Formula	Space group	Functional	Result
As16S17	P1	hybrid DFT (HSE06)	calculated band gap 2.7 eV
Sr2Ni3Si2	Pmma	DFT (r2SCAN)	average volume per atom 19 Å³/atom